DFT results

WC-type niobium nitride, carbon-for-nitrogen substitution, biaxial ε_∥ = -0.5% on (0001), doping level 1/27 / MACE-MPA-0 (machine-learned potential) / substitution energy 2.17 eV